{"compound": "InAgLi2Cl6", "space_group": "R3", "system": "Sn substitutional on In (Sn_In), substitution level 1/4", "method": "DFT (r2SCAN)", "substitutional energy [eV]": 1.55}
{"compound": "TaNb2WS8", "space_group": "Pmm2", "system": "As substituting for S (next to 1 Nb and 2 Ta), 1 in 16", "method": "SevenNet-0 (machine-learned potential)", "remark": "doubtful: it includes the strain energy of another functional's geometry", "substitutional energy [eV]": 1.26}
{"compound": "Sn3TiS7Se", "space_group": "R3m", "system": "Bi substitutional on Sn (Bi_Sn), substitution level 1/6", "method": "hybrid DFT (HSE06)", "remark": "doubtful: it includes the strain energy of another functional's geometry", "substitutional energy [eV]": 1.23}
{"compound": "NiIrNbMg", "space_group": "F-43m", "system": "Ag substitutional on Ir (Ag_Ir), substitution level 1/8", "method": "AM05", "remark": "doubtful: it includes the strain energy of another functional's geometry", "substitutional energy [eV]": 1.62}
{"compound": "Sc4SbTe3", "space_group": "Cmmm", "system": "Bi substitutional on Sb (Bi_Sb), substitution level 1/4", "method": "hybrid DFT (HSE06)", "remark": "doubtful: it includes the strain energy of another functional's geometry", "substitutional energy [eV]": 0.72}
{"compound": "Al5W", "space_group": "P6322", "system": "Ir substitutional on W (Ir_W), substitution level 1/8", "method": "DFT (r2SCAN)", "remark": "doubtful", "substitutional energy [eV]": -0.79}
{"compound": "KLiS", "space_group": "P63/mmc", "system": "Br substituting for S, 1 in 8", "method": "DFT-PBEsol", "substitutional energy [eV]": 1.15}
{"compound": "ZrHf2Mg", "space_group": "P4mm", "system": "Zn substitutional on Mg (Zn_Mg), substitution level 1/9", "method": "hybrid DFT (HSE06)", "substitutional energy [eV]": -0.36}